Simulation summary

DFT (PBEsol) predicts that Al2K2Se3S in No. 6 (remark: without LO-TO splitting) has a highest phonon wavenumber at q = 0 (without LO–TO splitting) of 479 cm⁻¹.
PET-OMat-S (machine-learned potential) gives PdNiFe2 in No. 129 (remark: without LO-TO splitting) a highest phonon wavenumber at q = 0 (without LO–TO splitting) of 277 cm⁻¹.
DFT (PBEsol) gives Mn2YbLiP2 in No. 164 (remark: not the ground state; doubtful; without LO-TO splitting) a highest phonon wavenumber at q = 0 (without LO–TO splitting) of 593 cm⁻¹.
MACE-MPA-0 (machine-learned potential) gives Al2GaPAs2 in Imm2 (remark: without LO-TO splitting) a highest phonon wavenumber at q = 0 (without LO–TO splitting) of 396 cm⁻¹.